Calculated properties

1. alpha-quartz SiO₂, Cr_Si: DD-RSH-CAM (remark: this method missed its lab check) lowest charge state that is stable -2 e
2. clean (0001) facet of Ru, reaction Hf(MeCp)2Me(OMe) → Hf(MeCp)2(OMe)* + Me* (Hf(MeCp)2Me(OMe) = methoxo(methyl)bis(methylcyclopentadienyl)hafnium) at a full inhibitor layer of acetylacetone (enol) (bound by Hacac → C5H7O2* + ½ H2; 2.5 per nm²), 1.57 nm² cell, gas at 10 Pa: transition-state theory on optB88-vdW//r2SCAN+rVV10 (remark: not checked against measurements; from a constrained structure, not a true saddle; with estimated vibrations) lg(k/s⁻¹) for the reaction starting from the adsorbed state, 250 °C 0.5
3. one adsorbed Au atom at an A-type step (square, {100}-like step face) on Au(111): RPBE relative energy of the lower-edge step site (terrace = 0) -0.517 eV
4. In₂O₃ with an amorphous structure, In atom (bonded to 7 O; 2.79 Å from the defect) at interstitial H (charge +1; as a hydroxyl; nearest metals In at 2.5 Å, In at 2.5 Å, In at 2.7 Å, In at 2.8 Å and In at 2.9 Å): DFT (r2SCAN) (remark: such values missed their lab check, which had only other elements; a learned potential made the glass) C_Q(¹¹⁵In) -143 MHz, electric field gradient asymmetry parameter 0.40
5. bare (0001) surface of α-Al₂O₃, O atom (bonded to C; one of 3 alike) of intact adsorbed W(CO)6, coverage 0.73 per nm²: HSE06 ΔSCF on r2SCAN+rVV10 geometries (remark: its lab check passed, but had no case like this; less sure, as electrons probably drifted into a level that the hole pulls down) O 1s binding energy (referenced to the vacuum level of the adsorbate-free surface, calibrated to one measured line) 540.74 eV, ΔBE(O 1s) vs. the substrate peak 5.50 eV
6. a-In-Zn-O (cation ratio In:Zn = 1:2), Zn atom (neighbours O at 2.00, 2.02, 2.03 and 2.07 Å; H at 1.69 Å; nearest metal In at 3.03 Å; 1.69 Å from the defect) at interstitial H (charge 0; as H on metal; nearest metals Zn at 1.7 Å, Zn at 1.8 Å, Zn at 2.9 Å, In at 3.1 Å and Zn at 3.2 Å): DFT (r2SCAN) (remark: a learned potential made the glass; this form is never the stable one in HSE06) s-projected atomic spin population (PAW sphere) -0.009 electrons, p-projected spin density integrated over the atomic PAW sphere 0.008 electrons, spin-up minus spin-down d occupation in the atom's PAW sphere 0.084 electrons
7. H interstitial in amorphous Ga-Zn-O (Ga:Zn = 1:1), 162-atom sample no. 8: HISS (remark: a learned potential made the glass; the activation energy is too high, to judge by measurements) activation energy for long-range migration out of the deepest trap site, charge +1 1.48 eV
8. a-SiCN:H (39 at.% H, Si₃₆N₂₂C₂₈H₅₄), reaction Si-C + CH3OH → Si-OCH3 + H-C of one molecule with one Si-C bond, at one 1.89 Å bond picked for a low product, with the attacked Si bonded to 1 H, 1 N and 2 C, and the leaving C to 1 H and 3 Si at angles of 90°, 110° and 146° to the bond: transition-state theory on r2SCAN+rVV10 (remark: not checked against measurements; the glass is a bond-switching model; no tunnelling or back reaction) log10 of the pre-exponential factor in s⁻¹ at 900 °C, including the zero-point contribution 12.1
9. adlayer of TiCp on Al-terminated Al3Ti(110), 1.87 nm² cell: r2SCAN+rVV10//rev-vdW-DF2 (remark: not checked against measurements) mean formation energy per adsorbate at 0.5 per nm², against Ti(s), CH₄(g) and H₂(g) 4.29 eV
10. the gas-phase reaction ZrCl3(OiPr) → ZrCl2(OiPr) + Cl: a collision-limit estimate on ωB97M(2)//PBE0-D3(BJ) (remark: not checked against measurements) log10(k∞,max/s⁻¹) at 200 °C -36.4, log10(k∞,max/s⁻¹) at 300 °C -27.0, log10(k∞,max/s⁻¹) at 400 °C -20.5
11. Si substituting for Ni at the Σ9 (221)[1-10] symmetric tilt grain boundary in CsCl-type NiAl, one solute atom per 0.74 nm²: DFT (r2SCAN) (remark: not checked against measurements) minimum segregation energy over all sites, relative to a substitutional site in bulk NiAl (negative if bound) -1.77 eV
12. amorphous InGaZnO₄ with a low mass density of 4.75 g cm⁻³, In atom (bonded to 5 O at 2.04 to 2.23 Å) (the lower in coupling of 2 such), defect-free, quenched sample 8: LAK on r2SCAN geometries (remark: such values missed their lab check, which had only other elements; a learned potential made the glass) C_Q(¹¹⁵In) -303 MHz
13. zincblende GaP, (V_P–V_Ga) defect complex, charge +2, spin 1, about Cs symmetry, nucleus: P with 4 Ga at 2.36 to 2.37 Å, 7.63 Å from the atom with the most spin, mean of 2 alike: DD-PBE0 on HSE06 geometries spin-up minus spin-down electron count in the atom's Voronoi cell 0.035 electrons
14. 4H-SiC in P63mc, Ag on C's site, 4H polytype, hexagonal (h) C site, charge +3: HSE06 (partly with r2SCAN force constants) + T-matrix (remark: not checked against measurements; the defect's scattering is probably a little low; a weak resonance can come from the cell's size; from a small supercell, whose images affect the defect strongly) phonon-scattering resonance frequency f_res 1.5 THz
15. gaseous ScCp2⁻, triplet, anion of: bis(cyclopentadienyl)scandium: ωB97X-D3(BJ) (remark: a ground state's spin is unsure; more diffuse functions might bind the anion more; the ion is at best metastable) shortest center-to-ligand Sc-C distance 2.450 Å, max. central atom-ligand distance d(Sc-C) 2.528 Å, angle at Sc between the Cp ring centers 141 degrees
16. Σ5 (210)[001] symmetric tilt grain boundary in CsCl-type IrAl: PBEsol + Landauer transport (remark: the same calculation in r2SCAN missed its lab check on pure metals' clean boundaries) areal resistance 8.42 fΩ m², mean probability of electron backscattering at the interface 73.5 %, Landauer conductance divided by cross-sectional area 0.08725 ×10¹⁵ S/m²